Computed values

With B3LYP-D4/C-PCM, we obtain for the second transition-state structure for breaking the In-As bond between In(OH)₂(H₂O) and AsH₂ in an InAs cluster model through acid hydrolysis by H₃O⁺ in aqueous solution (1 further explicit water, etchant at 1 mol/L, hydrolysis; at this point: In-As breaks) a distance between the central In and the leaving As of 3.595 Å and a modulus of the imaginary frequency ωi of 68 1/cm.